First-principles data

a-InGaZnO4 at a low density of 4.75 g/cm³, Ga atom (bonded to 5 O at 1.83 to 2.15 Å), quenched structure 7, no defects by LAK on r²SCAN geometries (remark: such values missed their lab check; a learned potential made the glass) => quadrupole coupling C_Q of ⁷¹Ga 10.8 MHz